Simulation summary

Compound & Symmetry & Case & Functional & Remark & Result \\
\hline
La$_4$In$_3$ & No. 148 & (11$\bar{2}$0) slab, d$_{slab}$ = 14.6 Å & r2SCAN meta-GGA & - & average distance from each atom to its closest neighbor 3.232 Å; separation of the film's two opposite outermost atomic planes 13.76 Å; shortest nearest-neighbor distance 3.143 Å \\
HfCu$_4$Zn$_4$ & No. 139 & (100) slab, d$_{slab}$ = 16.8 Å & r2SCAN meta-GGA & - & average distance from each atom to its closest neighbor 2.567 Å; separation of the film's two opposite outermost atomic planes 15.61 Å; shortest nearest-neighbor distance 2.498 Å \\
TaMoB & - & (001)-oriented film, thickness ≈ 8 Å, indices referred to the ordered cell, W substituted for the outermost Mo & GGA-PBEsol & - & average distance from each atom to its closest neighbor 2.203 Å; distance between the outermost atomic planes 6.161 Å; distance from a substituent to the closest unsubstituted atom of the slab 2.527 Å \\
InNiF$_6$ & No. 148 & (10$\bar{1}$0) slab, d$_{slab}$ = 5.8 Å & r2SCAN meta-GGA & - & average distance from each atom to its closest neighbor 1.869 Å; separation of the film's two opposite outermost atomic planes 6.367 Å; shortest nearest-neighbor distance 1.708 Å \\
Cr$_2$CoGe & No. 216 & (110) slab, d$_{slab}$ = 6.0 Å & GGA-PBEsol & doubtful & average distance from each atom to its closest neighbor 2.375 Å; separation of the film's two opposite outermost atomic planes 4.585 Å; shortest nearest-neighbor distance 2.340 Å \\
WCoPt$_2$ & No. 139 & (100) slab, d$_{slab}$ = 3.8 Å & r2SCAN meta-GGA & - & average distance from each atom to its closest neighbor 2.572 Å; separation of the film's two opposite outermost atomic planes 2.398 Å; shortest nearest-neighbor distance 2.550 Å \\
PtTe$_5$ & No. 10 & (100) slab, d$_{slab}$ = 10.2 Å & r2SCAN meta-GGA & - & average distance from each atom to its closest neighbor 2.737 Å; separation of the film's two opposite outermost atomic planes 8.366 Å; shortest nearest-neighbor distance 2.667 Å \\
Pd$_6$ZnIn$_5$ & No. 12 & (010) slab, d$_{slab}$ = 13.7 Å & r2SCAN meta-GGA & - & average distance from each atom to its closest neighbor 2.714 Å; separation of the film's two opposite outermost atomic planes 11.72 Å; shortest nearest-neighbor distance 2.596 Å \\
NiAuSnSb & P3m1 & (11-20) surface, 6.2 Å film & r2SCAN meta-GGA & - & average distance from each atom to its closest neighbor 2.565 Å; separation of the film's two opposite outermost atomic planes 4.394 Å; shortest nearest-neighbor distance 2.496 Å \\
Ti$_4$Nb$_4$Zn & No. 139 & (100) slab, d$_{slab}$ = 9.4 Å & r2SCAN meta-GGA & - & average distance from each atom to its closest neighbor 2.738 Å; separation of the film's two opposite outermost atomic planes 7.665 Å; shortest nearest-neighbor distance 2.704 Å \\
SrMgGe$_3$ & No. 63 & (001) slab, d$_{slab}$ = 4.0 Å & GGA-PBEsol & - & average distance from each atom to its closest neighbor 2.665 Å; separation of the film's two opposite outermost atomic planes 2.366 Å; shortest nearest-neighbor distance 2.453 Å \\
B$_4$NP$_2$As & No. 8 & (010) slab, d$_{slab}$ = 4.6 Å & r2SCAN meta-GGA & - & average distance from each atom to its closest neighbor 1.760 Å; separation of the film's two opposite outermost atomic planes 3.729 Å; shortest nearest-neighbor distance 1.434 Å \\